DFT results

polar Pca2_1 Hf0.5Zr0.5O2(001) slab between the (110) faces of two tungsten electrodes shorted together, 8 cation planes thick, ordered alloy, bcc W strained to fit the film, abrupt single-domain model, polarization counted from cubic fluorite, with 1/2 O added for each outermost cation at its top interface, polarized away from the top interface, at the interface that the polarization points toward by r2SCAN+rVV10 (remark: not checked against measurements) → 2D density of Hf(film)···W(electrode) close contacts 15.1 per nm², d_min(Hf_film–W_electrode) 2.85 angstrom, mean contact distance d(Hf_film–W_electrode) 3.30 angstrom
a shorted capacitor of polar (Pca21) Hf0.5Zr0.5O2 (001) on W(110) and under Mo(110), 8 cation planes thick, ordered alloy, bcc W and bcc Mo strained to fit the film, abrupt single-domain model, polarization counted from cubic fluorite, polarized away from the top interface, at the interface that the polarization points toward by r2SCAN+rVV10 (remark: not checked against measurements) → 2D density of Hf(film)···W(electrode) close contacts 15.1 per nm², d_min(Hf_film–W_electrode) 2.85 angstrom, mean contact distance d(Hf_film–W_electrode) 3.31 angstrom
short-circuited WN(0001)/Hf0.5Zr0.5O2(111)/WN(0001) capacitor with a polar Pca2_1 film and N-terminated electrodes, 6 cation planes thick, ordered alloy, NiAs-type WN strained to fit the film, abrupt single-domain model, polarization counted from cubic fluorite, at the interface that the polarization points toward by r2SCAN+rVV10 (remark: not checked against measurements; an electrode reconstructed) → 2D density of Hf(film)···W(electrode) close contacts 8.8 per nm², d_min(Hf_film–W_electrode) 3.64 angstrom, mean contact distance d(Hf_film–W_electrode) 3.71 angstrom